Computed values

At the harmonic transition-state theory on r2SCAN+rVV10//rev-vdW-DF2 level, the reaction Ta(NH2)Cp2* + H* → Ta(NH2)(Cp)* + CpH* on N-terminated ε-TaN(10-11) (remark: the same calculation in rev-vdW-DF2 missed its lab check on barriers; only an estimate, as no saddle converged) shows a log₁₀(k1/s⁻¹), forward step, per site with θ = 1 for each adsorbed reactant, T = 200 °C of -8.1, a log₁₀(k1/s⁻¹), forward step, per site with θ = 1 for each adsorbed reactant, T = 300 °C of -4.4, a log₁₀(k1/s⁻¹), forward step, per site with θ = 1 for each adsorbed reactant, T = 400 °C of -1.8 and a log10 of the site-normalized backward rate constant in s⁻¹ at unit coverages, 300 °C of -8.2.

At the harmonic transition-state theory on rev-vdW-DF2 level, the dissociation of adsorbed Ti(N(CH₃)₂)3 into adsorbed Ti(N(CH₃)₂)2 and adsorbed N(CH₃)₂ on Ti₅Si₃(0001) with Si/Ti termination (remark: this method missed its lab check on barriers; the program warned about an electronic state) shows a 200 °C forward rate constant, log10(k/s⁻¹) of 10.0, a 300 °C forward rate constant, log10(k/s⁻¹) of 10.6, a 400 °C forward rate constant, log10(k/s⁻¹) of 11.0 and a log10 of the site-normalized backward rate constant in s⁻¹ at unit coverages, 300 °C of 6.0.

According to harmonic transition-state theory on optB88-vdW//rev-vdW-DF2, the reaction Rh(acac)(cod)* + O* → Rh(acac)* + cyclo[CH(O)CH2CH2CHCHCH2CH2CH]* on Rh(100) (acac: acetylacetonate, cod: 1,5-cyclooctadiene) (remark: the same calculation in rev-vdW-DF2 missed its lab check on barriers; close to its periodic image, so may depend on the cell's size; only an estimate, as no saddle converged) has a log₁₀(k1/s⁻¹), forward step, per site with θ = 1 for each adsorbed reactant, T = 200 °C of -9.7, a log₁₀(k1/s⁻¹), forward step, per site with θ = 1 for each adsorbed reactant, T = 300 °C of -5.7, a log₁₀(k1/s⁻¹), forward step, per site with θ = 1 for each adsorbed reactant, T = 400 °C of -3.0 and a log10 of the site-normalized backward rate constant in s⁻¹ at unit coverages, 300 °C of -1.3.

At the harmonic transition-state theory on r2SCAN+rVV10//rev-vdW-DF2 level, the reaction Al(C2H5)(acac)* → Al(acac)* + C2H5* on Al-terminated NiAl(100) (acac: acetylacetonate) (remark: the same calculation in rev-vdW-DF2 missed its lab check on barriers; the barrier may be far too high, as the top wasn't joined to the reactant; no saddle, as the path falls straight to the products) shows a 200 °C forward rate constant, log10(k/s⁻¹) of 0.0, a 300 °C forward rate constant, log10(k/s⁻¹) of 2.3, a 400 °C forward rate constant, log10(k/s⁻¹) of 3.9 and a log10 of the site-normalized backward rate constant in s⁻¹ at unit coverages, 300 °C of 6.9.